Computed values

Within DD-PBE0 on HSE06 geometries, Ag on Si's site in diamond cubic Si [Fd-3m] (charge 0, spin 1/2, about Cs symmetry, nucleus: Si with 4 Si at 2.34 to 2.36 Å, 6.73 Å from the atom with the most spin, mean of 3 alike) (remark: not the lowest state that a search found; not HSE06's ground state; may be spin-contaminated; sensitive to the k-mesh) is found to have a Voronoi atomic spin population ρ of -0.026 electrons.